Simulation summary

## rhombohedral MoB2(10-14) on rhombohedral KPrTe2(0001)
r2SCAN+rVV10 with HSE06 band edges results
remark: this method failed a lab check: a barrier's change between two metals on one substrate; 4f levels left out
Schottky barrier Φn: 1.66 eV
Schottky barrier Φp: -0.06 eV

## ZrNi/ZnO(0001) stack
r2SCAN with HSE06 band edges results
remark: this method failed its lab check
Schottky barrier Φn: -0.73 eV
Schottky barrier Φp: 3.23 eV

## C11b TaNi2(110) on ReO3-type ScF3(110)
r2SCAN+rVV10 with HSE06 band edges results
remark: this method failed a lab check: a barrier's change between two metals on one substrate
Schottky barrier Φn: 2.58 eV
Schottky barrier Φp: 6.22 eV

## KTaO3/Sr0.5Pb0.5Hf0.75Ge0.25O3 on KTaO3(001)
a dielectric-dependent hybrid + spin-orbit coupling results
remark: this method failed a lab check: barrier for electrons
Ec(second layer) - Ec(first layer): 1.354 eV

## P-3m1 SrMg2Bi2(0001) on C2/c Bi2Se3O10(100)
r2SCAN+rVV10 results
W_sep: 1.04 J m-2
shortest nearest-neighbour distance across the interface: 1.87 Å
interface dipole (ID): -1.82 eV

## CaGe2/4H-SiC(000-1) stack
r2SCAN meta-GGA results
interface energy per unit area: 1.47 J m-2

## vertical W0.5Mo0.5S2/ZrSe2 heterostructure of monolayers
r2SCAN+rVV10 results
binding energy per unit area: 15.60 meV Å⁻²
interlayer separation: 3.402 Å
interfacial dipole shift: -0.035 eV

## Cu(111) on LaInO3(100) (orthorhombic perovskite structure)
r2SCAN+rVV10 with HSE06 band edges results
Schottky barrier Φn: 1.62 eV

## Pt on c-BN(110)
r2SCAN meta-GGA results
interface energy per unit area: 3.68 J m-2

## hexagonal MnAs(10-10) with a cubic YPt3(100) overlayer
r2SCAN+rVV10 results
W_sep: 2.89 J m-2
shortest nearest-neighbour distance across the interface: 2.40 Å
ΔΦ (film relative to the substrate): 0.44 eV

## Fd-3m Gd2Sn2O7(110) on Fd-3m Lu2Ti2O7(110)
r2SCAN+rVV10 with HSE06 band edges results
remark: 4f levels left out
Ev(film) - Ev(substrate): -0.05 eV
Ec(film) - Ec(substrate): 0.23 eV

## GaN covered by amorphous Al0.5Si0.5O1.07N0.46
dielectric-dependent PBE0 results
remark: a learned potential made the glass
calculated dielectric film band gap (Eg): 6.415 eV